DFT results

Compound; Case; Functional; Remark; Si 2p3/2 CLS (reference: Si bonded to 3 H and N in SiH₃(NSi₂H₆) gas) [eV]
bare amorphous InGaZnO4; "Si atom (in H8NSi3; bonded to 3 H and N; Si-N 1.77 Å) of reacted trisilylamine (split into H8NSi3 (on O and Zn) and H (on Ga)), coverage 0.86 per nm²"; HSE06 ΔSCF on r²SCAN+rVV10 geometries; "not checked against measurements; one small patch, and a learned potential made the glass; other products may be lower"; 0.60